First-principles data

r²SCAN+D3(BJ)-ATM predicts that a (001)-oriented surface of Al5Ru6P (Immm) (6.3 Å film) has a DOS near EF (about ±0.2 eV) of 0.880 states/eV per atom.

vdW-DF gives La4HfZrRu2As4O4 (I-42m) a DOS near EF (about ±0.4 eV) of 0.281 states/eV per atom.